Simulation summary

formula, space group, case, functional, remark, result
PtBi2Se, R-3m, "(11-20) surface, 7.9 Å film", HISS, doubtful: it includes the strain energy of another functional's geometry, γ_surf 0.50 J m-2
AcSCl, F-43m, "I on the Cl site, 1 in 16", HSE06 hybrid DFT, -, calculated widest gap in the density of states around EF 4.272 eV; calculated E_LUMO − E_HOMO 4.272 eV
Sn2Te5, C2/m, "(100) surface, 17.5 Å film", HISS, -, E_vac − E_CBM 3.76 eV
CaNiGe, P4/nmm, "(100) surface, 12.4 Å film", SevenNet-0 (machine-learned potential), -, γ_surf 0.73 J m-2
Pt5NiAs, Pmmm, "Ge substituting for As, 1 in 4", HSE06 hybrid DFT, -, density of states N(E) averaged over approximately EF ± 0.4 eV 0.376 states/eV per atom; total spin magnetic moment of the cell 0.000 μB; highest spin magnetic moment among all atomic sites 1.641 μB
NiCo3Ti2, R-3m, "Sc on the Ti site, 1 in 8", DFT (PBEsol), -, spin polarization around the Fermi energy -15.89 %; total spin magnetic moment of the cell 5.787 μB; highest spin magnetic moment among all atomic sites 0.584 μB
Ag2Sn3Se8, C2/m, "(110) surface, 13.0 Å film", r2SCAN meta-GGA, -, E_vac − E_CBM 4.60 eV
Pt2Ir, P-3m1, -, DFT-LDA, -, density of states N(E) averaged over approximately EF ± 0.2 eV 1.515 states/eV per atom; average vF 3.940 10⁵ m/s
CuAg2, P3m1, "Pt on the Ag site (site 6 of 6), 1 in 24", SevenNet-0 (machine-learned potential), -, substitutional energy -0.29 eV
(100)-oriented CdK2Cl4 surface, C2/m, 22.9 Å film, HSE06 hybrid DFT, -, calculated electronic band gap 5.00 eV
GaTi4C2As, P-6m2, "Nb on the Ti site (site 2 of 2), 1 in 16", SG4, -, substitutional energy 0.21 eV
(110)-oriented PdCoLaSb2 surface, P4/nmm, 4.5 Å film, HSE06 hybrid DFT, -, calculated electronic band gap 0.00 eV
HgIn4Te3, P2/c, "neutral missing In atom (next to 1 Hg and 5 Te), 32-atom cell", HSE06 hybrid DFT, -, density of states N(E) averaged over approximately EF ± 0.4 eV 0.319 states/eV per atom
(10-10)-oriented WNiP2 surface, P6_3/mmc, 14.4 Å film, HSEsol, doubtful: it includes the strain energy of another functional's geometry, γ_surf 2.18 J m-2
Al9CuAgPt, P4mm, "neutral C interstitial defect, 48-atom cell, from the pure elements", r²SCAN+SOC, doubtful: it includes the strain energy of another functional's geometry, ΔEf 1.22 eV
ordered RbNa2As0.5P0.5, Pmm2, -, DFT (PBEsol), -, volume per atom 30.2 A^3/atom
ScTe3, Cmcm, -, DFT-LDA, -, density of states N(E) averaged over approximately EF ± 0.2 eV 0.264 states/eV per atom
CuSc2Si3, Fmmm, "Ti on the Sc site (next to 2 Cu and 10 Si), 1 in 12", DFT (PBEsol), -, substitutional energy 0.92 eV
(11-20)-oriented TiHf2SiC4 surface, P3m1, 5.1 Å film, MACE-MPA-0 (machine-learned potential), -, γ_surf 1.58 J m-2
(11-20)-oriented Al4Ni2RhIr surface, R-3m, 10.4 Å film, r²SCAN+rVV10, -, γ_surf 1.90 J m-2
BeZnTe2, Cm, "(010) surface, 10.3 Å film", HISS, -, E_vac − E_CBM 3.24 eV
(100)-oriented CuAuCaGe2 surface, I-4m2, 8.5 Å film, DFT (PBEsol), doubtful, density of states N(E) averaged over approximately EF ± 0.2 eV 0.407 states/eV per atom
(11-20)-oriented FeVSb surface, P6_3/mmc, 4.3 Å film, r2SCAN meta-GGA, doubtful, vacuum work function 4.27 eV
PtSnSe4, C2/m, "free-standing 2D crystal, 1 layer", rev-vdW-DF2, -, me* 0.44 m_e
Mo4BSi, P4/mcc, "(101) surface, 9.2 Å film", r2SCAN meta-GGA, -, calculated electronic band gap 0.00 eV
SnTiS2Se2, Cm, "P on the S site (site 3 of 3), 1 in 12", HISS, -, density of states N(E) averaged over approximately EF ± 0.4 eV 0.195 states/eV per atom
HfZr2CN2, I4/mmm, "(001) surface, 13.8 Å film", r2SCAN meta-GGA, doubtful, vacuum work function 2.10 eV
Ga2SeS, P2/m, "sheet, 2 layers", HSE06+D3(BJ), -, E_vac − E_CBM 3.54 eV
MoCa6O8, Fm-3m, "neutral interstitial Mo, 30-atom cell", GAM, -, density of states N(E) averaged over approximately EF ± 0.4 eV 0.074 states/eV per atom; spin polarization around the Fermi energy 18.97 %; total spin magnetic moment of the cell 3.983 μB; highest spin magnetic moment among all atomic sites 2.410 μB
TiGeN2O, Cc, -, HISS, -, calculated electronic band gap 4.63 eV
TaZrSi, -, "(001)-oriented slab, about 7 Å thick (on the ordered crystal's own axes), with Ti for the outermost Zr", r2SCAN meta-GGA, -, vacuum work function 3.79 eV
ZrTiSi4, Pmma, "(100) surface, 3.6 Å film", HSE06 hybrid DFT, -, calculated electronic band gap 0.00 eV